Simulation summary

We ran r2SCAN on Ti solute at the Al Σ5(210)[001] STGB (fcc) (substituting for Al, 1.12 solute atoms per nm²) and found that its minimum Ti–Al separation is 2.74 Å and its normal expansion relative to the clean grain boundary is -0.06 Å.